{"compound": "monoclinic ZrO₂", "system": "Cr-on-Zr substitution, charge +1, spin 1/2, about C1 symmetry, nucleus: Zr with 7 O at 2.06 to 2.31 Å, 3.33 Å from the atom with the most spin", "method": "HSE", "remark": "hardly checked against measurements for such a metal; the isotropic part lacks core polarization", "axial ⁹¹Zr hyperfine coupling b (A∥ = a + 2b) [MHz]": -1.03}
{"compound": "HfZrO4", "space_group": "Pc", "system": "C on O's site next to C on O's site, polar orthorhombic phase, Hf and Zr in alternate (001) planes, charge +1, spin 1/2, on the O site with 2 Hf and 2 Zr at a mean 2.19 Å and the O site with 2 Hf and 2 Zr at a mean 2.19 Å, about C1 symmetry, nucleus: Zr with 5 O at 2.04 to 2.25 Å and 2 C at 2.24 to 2.27 Å, 2.24 Å from the atom with the most spin", "method": "DD-PBE0 on HSE06 geometries", "remark": "hardly checked against measurements for such a metal; this charge is never the stable one; the orbital term is left out, and may be large; the isotropic part lacks core polarization", "axial ⁹¹Zr hyperfine coupling b (A∥ = a + 2b) [MHz]": -9.75}